With PET-OMAD-S (machine-learned potential), we obtain for CAS2 (CaAl2Si2O8) in P-3, #147 an elastic stiffness c44 of 37.88 GPa, a polycrystalline Poisson's ratio ν (Hill average) of 0.290, a longitudinal sound velocity vl (polycrystalline) of 7.683 km s⁻¹, a shear sound speed (polycrystalline) of 4.180 km s⁻¹ and a Debye temperature from elastic constants of 592.5 K. Experiment gives CaAl2Si2O8 (Ca-feldspar, P-1) a Poisson's ratio of 0.303 and a transverse speed of sound of 3.75 km/s. Experiment gives CaAl2Si2O8 (P-1) a Debye temperature of 546 K (298 K, from elastic constants). Experiment gives CaAl2Si2O8 (anorthite, P-1) a longitudinal speed of sound of 7.28 km/s (polycrystal, 298 K, hot-isostatic-pressed, ambient pressure, ultrasonic interferometry).
With SevenNet-l3i5 (machine-learned potential), we obtain for Mn6N in P-31m, #162 an elastic stiffness c44 of 63.03 GPa, a polycrystalline Poisson's ratio ν (Hill average) of 0.238, a longitudinal sound velocity vl (polycrystalline) of 5.162 km s⁻¹, a shear sound speed (polycrystalline) of 3.027 km s⁻¹ and a Debye temperature from elastic constants of 456.4 K.